| Crystal | Space group | Case | Method | Result |
|---|---|---|---|---|
| TiMoN2 | Pmmn | (111) surface | r²SCAN | work function 4.14 eV |
| trigonal BaAl2Ge2 (barium aluminum germanide) | P-3m1 | (20-21) slab | r²SCAN | surface energy 0.63 J/m2 |
| hexagonal Ti8C3N | P63mc | neutral N vacancy defect | r²SCAN | change of the net moment by a vacancy 0.00 μB |
| orthorhombic Y2MgTe4 (yttrium magnesium telluride) | Imma | - | HSE | computed least direct gap 1.17 eV; computed band gap with spin-orbit coupling 0.84 eV |
| MgZn4Se5 | I-4 | (210) surface | r²SCAN | surface energy 0.44 J/m2 |
| TaNb2Si2 | P4/mbm | (111) surface | r²SCAN | work function 4.43 eV |
| double perovskite strontium aluminum niobate(100) | - | - | r²SCAN+rVV10 | surface energy 1.58 J/m2 |
| rhombohedral Nd3BiO6 (neodymium bismuth oxide) | R-3 | - | r²SCAN | formation energy -3.02 eV/atom |
| cubic In4C3 (indium carbide) | I-43d | - | r²SCAN+rVV10 | volume 19.0 Å³/atom |
| orthorhombic LiSi3P3 | Pbam | - | r²SCAN | shear modulus 23 GPa; Young's modulus 55 GPa |
| tetragonal Ta3B2 (tantalum boride) | P4/mbm | (201) slab | GGA-PBEsol | surface energy 3.37 J/m2 |
| Tb5NiS4 | C2/m | - | r²SCAN | bulk modulus 87 GPa |
| triclinic RaV4O10 (radium vanadium oxide) | P-1 | - | r²SCAN+U | formation energy -2.59 eV/atom |
| DyFeSi | P4/nmm | - | r²SCAN | density 7.58 g/cm³; energy above competing phases 49 meV/atom; states at Fermi level 0.84 per eV per atom |
| orthorhombic RbMnGaF6 (rubidium manganese gallium fluoride) | Pnma | - | r²SCAN | formation energy -3.00 eV/atom |
| monoclinic LaSiTe3 | P21/c | - | r²SCAN+rVV10 | volume 32.2 Å³/atom |